First-principles data

| compound | system | theory | remark | result |
|---|---|---|---|---|
| bare TiN(100) surface | reaction [C4H9S]* + MoO2Br2 → Br* + [C4H9S]MoO2Br* at a full inhibitor layer of butanethiol (bound by BuSH → C4H9S* + ½ H2; 5.6 per nm²), less one molecule per cell,, 10 Pa gas pressure, 1.78 nm² cell | transition-state theory on rev-vdW-DF2//r2SCAN+rVV10 | not checked against measurements; a higher saddle may lie on the way; from a constrained structure, not a true saddle; its electronic state is in doubt; the reference layer relaxed to a lower form; the top is only an upper limit; the top may be a constrained point on the way into the layer; the top of the way in, as none of the reaction's own was located; with estimated vibrations | log10 of the rate constant of the reaction from the adsorbed state in s⁻¹ (400 °C) 6.3; log10 of the forward rate per site in s⁻¹, ignoring the reverse reaction (400 °C) -4.7 |
| amorphous Al2O3 with 7.2 OH per nm² | reaction O-H* + MoCl5 → O-MoCl4* + HCl at a full inhibitor layer of phenylphosphonic acid (bound by PhPO3H2 + OH* → PC6H6O3* + H2O; 3.6 per nm²), 1.11 nm² cell, gas at 10 Pa | transition-state theory on r2SCAN+rVV10 | not checked against measurements; a higher saddle may lie on the way; one patch of a glass that a learned potential made; the slab has a lower form; with estimated vibrations | log10 of the prefactor of the reaction from the adsorbed state in s⁻¹ (400 °C) 10.3; log10 of the rate constant of the reaction from the adsorbed state in s⁻¹ (400 °C) -17.0 |
| clean (110) surface of tungsten | reaction Ta(NtBu)(NMe2)3 → Ta(NtBu)(NMe2)2* + NMe2* (Ta(NtBu)(NMe2)3 = (tert-butylimido)tris(dimethylamido)tantalum) at a full inhibitor layer of aniline (bound by aniline → C6H6N* + ½ H2; 2.7 per nm²), less one molecule per cell,, 1.48 nm² periodic slab model | r2SCAN+rVV10 | - | Bader charge of the reacting W atom at the transition state 0.38 e; Bader charge of the reacting Ta atom at the transition state 2.13 e; Bader charge of the reacting N atom at the transition state -1.20 e |
| hydroxylated monoclinic HfO2(-111), with 2.3 terminal OH and 2.3 bridging OH per nm² | reaction [C4H9S]* + HfCl4 → Cl* + [C4H9S]HfCl3 at a full inhibitor layer of butanethiol (bound by BuSH + OH* → C4H9S* + H2O; 3.8 per nm²), less one molecule per cell,, 1.31 nm² cell | optB88-vdW//r2SCAN+rVV10 | not checked against measurements | reaction energy (from the separated reactants to the separated products) 0.70 eV |
| bare Cu(111) | tetrakis(dimethylamido)hafnium adsorbed on a full inhibitor layer of 1,3-diisopropylimidazol-2-ylidene (bound by IiPr → IiPr*; 1.3 per nm²), 1.48 nm² cell, gas at 10 Pa | transition-state theory on r2SCAN+rVV10 | not checked against measurements; with estimated vibrations | log10 of the equilibrium fractional coverage by the intact molecule, ignoring reactions (250 °C) -7.3 |
| clean (0001) surface of ruthenium | bis(ethylcyclopentadienyl)ruthenium adsorbed on a full inhibitor layer of (3-aminopropyl)triethoxysilane (bound by APTES → SiC9H22NO3* + ½ H2; 1.3 per nm²), less one molecule per cell,, 1.57 nm² periodic slab model | rev-vdW-DF2//r2SCAN+rVV10 | not checked against measurements | molecular adsorption energy (negative if bound) -1.41 eV |
| amorphous SiO2 surface bearing 4.1 OH groups per nm² | reaction [C7H5O2]* + HfCl4 → Cl* + [C7H5O2]HfCl3 at a full inhibitor layer of benzoic acid (bound by PhCOOH + OH* → C7H5O2* + H2O; 3.4 per nm²), 10 Pa gas pressure, 1.45 nm² cell | transition-state theory on rev-vdW-DF2//r2SCAN+rVV10 | not checked against measurements; an unconfirmed saddle; one patch of a glass that a learned potential made; the slab has a lower form; with estimated vibrations | log10 of the net rate per site in s⁻¹, ignoring competing reactions (150 °C) -6.2; log10 of the net rate per site in s⁻¹, ignoring competing reactions (250 °C) -5.2; log10 of the net rate per site in s⁻¹, ignoring competing reactions (350 °C) -4.5 |
| amorphous Si3N4 with 4.3 NH2 and 4.3 NH per 100 Å² of surface | reaction C9H22NO3Si* → C9H20O3Si + NH2* at a full inhibitor layer of (3-aminopropyl)triethoxysilane (bound by APTES → SiC9H22NO3* + H*; 1.7 per nm²), 1.16 nm² periodic slab model | optB88-vdW//r2SCAN+rVV10 | r2SCAN+rVV10 missed its lab check on layers' densities and losses; its edge-sharing tetrahedra may be unusually reactive; one patch of a glass that a learned potential made; the slab has a lower form | activation barrier 2.82 eV; reaction energy (to the adsorbed products) 0.47 eV; reaction energy (to the separated products) 2.02 eV; desorption energy of the gaseous product 1.55 eV |
| 2×1-reconstructed Ge(100) with both atoms of each dimer terminated by one H apiece | reaction Ge-H* + PH2(tBu) → Ge-tBu* + PH3 (PH2(tBu) = (tert-butyl)phosphine), 10 Pa gas pressure, 1.28 nm² cell | transition-state theory on optB88-vdW//r2SCAN+rVV10 | r2SCAN+rVV10 missed its lab check on sticking probabilities; from a constrained structure, not a true saddle; with estimated vibrations | log10 of the rate constant of the reaction from the adsorbed state in s⁻¹ (250 °C) -5.9 |
| pristine cubic TaN(100), distorted | reaction MoO2(acac)2 → C10H13MoO6* + H* (by C-H scission, on the surface's metal atoms; MoO2(acac)2 = bis(acetylacetonato)dioxomolybdenum), 10 Pa gas pressure, 1.54 nm² cell | transition-state theory on r2SCAN+rVV10 | this method missed its lab check on sticking probabilities; a structure isn't fully relaxed; crowded by its periodic images; its electronic state is in doubt; other bonds change too; the ideal slab's distortion is peculiar to this cell | log10 of the reaction probability per collision (250 °C) 0.0 |